With r²SCAN ΔSCF on r²SCAN+rVV10 geometries, we obtain for an N atom (in CH6AlN2; bonded to H, N and Al; accepting an H bond from O) of the adsorbed product of the step O-AlMe2* + N2H4 → O-AlMe(NHNH2)* + CH4 (earlier: AlMe3 monomer binds at O-H and loses Me as CH4) on α-cristobalite SiO2(101) surface with 4.9 single silanol groups per nm² (0.61 nm⁻² coverage) (remark: not checked against measurements; the product may have lower forms) a N 1s XPS chemical shift referenced to the N atom bonded to N and 2 H in the free N2H4 molecule of -0.91 eV, a N 1s chemical shift in the initial-state approximation, referenced to nitrogen bonded to 2 H and one N in the free N2H4 molecule of 0.73 eV and a ΔBE_final-state(N 1s) vs. N bonded to 2 H and N in N2H4(g) of -1.64 eV.
With RPBE ΔSCF on r²SCAN+rVV10 geometries, we obtain for an N atom (bonded to 3 F, and to Co of the surface) of intact adsorbed NF3 on adsorbate-free Co (0001) facet (1.19 nm⁻² coverage) (remark: not checked against measurements; at best metastable, as a reacted form is lower) a work-function-corrected N 1s binding energy shift vs. N with 3 bonded F neighbours in NF3 vapour (Φ of the adsorbate-free surface added) of -4.64 eV.
Calculations on an N atom (bonded to 1 H at 1.02 Å and 2 Si at 1.75 to 1.81 Å; 2.7 Å from the defect's centre; 2.2 Å into the amorphous Si3N4 from the interface at the N face (000-1) of Al0.25Ga0.75N) at an N vacancy (charge 0; spin moment 1 μB; 3.7 Å into the amorphous Si3N4 from the interface at the N face (000-1) of Al0.25Ga0.75N) in a stack of Si3N4 on the polar planes of Al0.25Ga0.75N with HSE06 ΔSCF (remark: atoms' shifts narrowly missed their lab check; one small model of the interface; the mean of any spin-split line; the carrier is trapped on other atoms nearby; includes this model's interface dipole) yield a N 1s core-level shift (CLS) from the mean binding energy inside the Al0.25Ga0.75N in the absence of the defect of 0.57 eV.
Calculations on an N atom (in C8H20N2Si; bonded to 2 C and Si, and to Mo of the surface) of reacted SiH2(NEt2)2 (split into C8H21N2Si (on Mo) and H (on Mo)) on adsorbate-free Mo (110) facet (0.65 nm⁻² coverage) with PBEsol ΔSCF on r²SCAN+rVV10 geometries (remark: not checked against measurements; other products may be lower) yield a core-level N 1s binding-energy shift (relative to N bonded to 2 C and Si in gaseous SiH2(NEt2)2, after adding the adsorbate-free surface's work function) of -0.03 eV.
Calculations on an N atom (bonded to 2 Si at 1.62 to 1.65 Å with an angle of 135°; 3.4 Å from the defect's centre; 2.6 Å into the amorphous Si3N4 from the interface) at a Si dangling bond (backed by two N and one O) with As in place of the Si (charge -1; spin moment 1 μB; 0.1 Å into the amorphous Si3N4 from the interface) in a stack of SiO2 on Si3N4 with PBEsol ΔSCF on HSE06 geometries (remark: atoms' shifts narrowly missed their lab check; one small model of the interface; the mean of any spin-split line) yield a N 1s core-electron binding energy shift (ΔCEBE), zeroed at the interior average of the amorphous Si3N4 film without the defect of -2.18 eV.
With r²SCAN ΔSCF, we obtain for the nitrogen–hafnium complex (N_i–Hf_Al) in 2H-AlN (charge 0, atom: N with 1 N at 1.49 Å, 2 Al at 1.78 to 1.90 Å and 1 Hf at 2.06 Å, part of the defect) (remark: such values missed their lab check) a ΔBE(N 1s) vs. defect-free bulk of 0.17 eV, a N 1s initial-state CLS vs. defect-free bulk of 0.24 eV and a final-state contribution to the N 1s core-level shift relative to the perfect crystal of -0.07 eV.
With PBEsol ΔSCF on r²SCAN geometries, we obtain for an N atom (bonded to 5 Ti at 2.01 to 2.20 Å; 2.9 Å from the defect's centre; 2.5 Å into the electrode from the electrode's outer plane) at interstitial O (2.4 Å into the electrode from the electrode's outer plane) in a stack of monoclinic HfO2(010) between TiN(001) electrodes with 7.5 more O per nm² (remark: atoms' shifts narrowly missed their lab check; one small model of the interface; includes a wider rearrangement of the stack) a N 1s chemical shift relative to the same atom in the absence of the defect of -0.16 eV, an initial-state N 1s binding energy shift relative to the same atom in the defect-free structure of -0.12 eV and a core-hole screening contribution to the N 1s shift with respect to the same atom in the absence of the defect of -0.04 eV.
With PBEsol ΔSCF on r²SCAN+rVV10 geometries, we obtain for an N atom (bonded to 2 C and Si, and to Zn of the surface; one of 2 alike) of intact adsorbed SiMe2(NMe2)2 on hydroxyl-terminated wurtzite ZnO(0001) with bridging OH at a surface density of 5.6 nm⁻² (0.92 nm⁻² coverage) (remark: not checked against measurements; the slab has an unscreened polarization field; a bond of the surface opens) a N 1s core-electron binding energy shift (ΔCEBE) from N with 2 C and one Si as bonded neighbors in an isolated Me2Si(NMe2)2 molecule of -1.37 eV.